Calculated properties

Cs3PbGe2Br9 (P-3m1) was studied in r²SCAN+rVV10, where its energy above the ground-state hull equals 18 meV atom⁻¹, its energy of cohesion equals 3.10 eV atom⁻¹, its ρ_calc equals 4.59 g cm⁻³ and its DFT+SOC formation energy equals -1.286 eV atom⁻¹.

monoclinic PdTe₂Se₂ (#12) was studied in r²SCAN+rVV10, where its elastic constant C11 equals 109 GPa, its elastic constant C12 equals 30.0 GPa, its elastic constant C13 equals 23.4 GPa, its elastic constant C22 equals 59.5 GPa, its elastic constant C23 equals 23.8 GPa and its elastic constant C33 equals 37.6 GPa.

Within r²SCAN, orthorhombic Pt₄Sc₃Si₄ (#71) is found to have a formation energy from the elements of -1.15 eV atom⁻¹.

monoclinic Np₂ScTl₃Te₆ (#12) was studied in r²SCAN+rVV10 shifted to the HSE06 gap, where its long-wavelength refractive index equals 3.17, its high-frequency dielectric constant equals 10.1, its refractive index at 589 nm equals 3.46, its optical birefringence (λ → ∞) equals 0.109, its Δn(589 nm) equals 0.462 and its E_onset (direct absorption, α = 1/μm) equals 1.56 eV.

Within r²SCAN, monoclinic IrRhLa₂ (#11) is found to have a N(EF) with SOC of 0.32 per eV per atom and a binding energy per atom relative to free atoms (SOC included) of 5.58 eV atom⁻¹.

LaScIr (P4/nmm) was studied in r²SCAN, where its formation energy from the elements equals -0.77 eV atom⁻¹.

Within r²SCAN, MoSi2-type Au2Al (I4/mmm) is found to have a K0 of 150 GPa.

triclinic Li₃FeVP₂O₁₀H₂ (#1) was studied in r²SCAN+U, where its magnetization M equals 0.00 μB per atom.

SrPuIrO6 (P-31c) was studied in r²SCAN, where its conduction-band effective mass parallel to the ab plane equals 3.7 m0.

Within r²SCAN+rVV10, monoclinic C₆H₄KNO₃ (#14) is found to have a mh* (∥ a) of 9.4 m0, a hole effective mass along b of 23 m0 and an out-of-plane hole effective mass (⊥ ab) of 33 m0.

hexagonal CuNiBaSi (#186) was studied in r²SCAN, where its hyperbolic bandwidth equals 0.00 eV and its mean imaginary part of the interband dielectric function from 800 to 2500 nm equals 19.

monoclinic FeLa₂C₂ (#12) was studied in r²SCAN, where its nearest-neighbour Fe–C distance equals 1.87 Å and its nearest-neighbour La–C distance equals 2.51 Å.

monoclinic Zn₄RhNi (#12) was studied in r²SCAN, where its n(Ni 3d) per atom summed over filled states equals 9.1, its occupied Ni 3d band centre relative to EF equals -1.61 eV, its n(Rh 4d) per atom summed over filled states equals 8.9, its occupied Rh 4d band centre relative to EF equals -2.41 eV, its n(Zn 3d) per atom summed over filled states equals 10 and its occupied Zn 3d band centre relative to EF equals -7.61 eV.

tetragonal PtVTi₂ (#123) was studied in r²SCAN, where its highest spin moment in any atom-centred sphere equals 1.34 Bohr magnetons.

rhombohedral Zr₂HfSc (#160) was studied in r²SCAN, where its imaginary part of the dielectric constant due to interband transitions at 0.5 eV equals 75, its imaginary part of the dielectric constant due to interband transitions at 0.75 eV equals 55, its imaginary part of the dielectric constant due to interband transitions at 1 eV equals 44, its imaginary part of the dielectric constant due to interband transitions at 1.25 eV equals 33, its imaginary part of the dielectric constant due to interband transitions at 1.5 eV equals 24 and its imaginary part of the dielectric constant due to interband transitions at 2 eV equals 20.

Within r²SCAN, orthorhombic Zn₂MgS₃ (#36) is found to have an elastic constant C44 of 26.2 GPa, an elastic constant C55 of 24.5 GPa and an elastic constant C66 of 27.5 GPa.

triclinic Ca(BC₄N₄)₂·3H₂O (#2) was studied in r²SCAN+rVV10, where its elastic constant C45 equals 0.0 GPa, its elastic constant C46 equals -0.2 GPa and its elastic constant C56 equals 0.4 GPa.

Within r²SCAN, monoclinic ZrLi₂Se₃ (#12) is found to have a theoretical band gap of 1.34 eV.

Within r²SCAN+rVV10, rhombohedral SrBaBr₄ (#166) is found to have an electric field gradient Vzz at Ba of -0.24 ×10²¹ V/m², a ηQ(Ba) of 0.00, a size of the Ba NMR quadrupolar coupling CQ of 1.36 MHz, a highest-frequency Ba NQR line of 0.680 MHz, an electric field gradient Vzz at Sr of -0.34 ×10²¹ V/m² and a ηQ(Sr) of 0.00.

Within r²SCAN+rVV10, rhombohedral SnSrK₂Cl₆ (#146) is found to have a nearest-neighbour Sn–Cl distance of 2.82 Å, a nearest-neighbour Sr–Cl distance of 2.87 Å and a nearest-neighbour K–Cl distance of 3.07 Å.

Within r²SCAN, rhombohedral Pd₆Ba₂SiB (#166) is found to have a mean imaginary part of the interband dielectric function from 800 to 2500 nm of 28.

monoclinic HgRa₂O₂I₂ (#12) was studied in r²SCAN+rVV10, where its nearest-neighbour Hg–O distance equals 2.01 Å, its nearest-neighbour Ra–O distance equals 2.68 Å and its nearest-neighbour Hg–I distance equals 3.59 Å.

Within r²SCAN+rVV10, LaAuBi (P63/mmc) is found to have a product of resistivity and electron mean free path along the least favourable axis of 340 ×10⁻¹⁶ Ω m².

Within r²SCAN, tetragonal Al₂Pt₂Y (#139) is found to have a Re(ε) at 633 nm of -12 and an imaginary part of the dielectric constant at a wavelength of 633 nm of 11.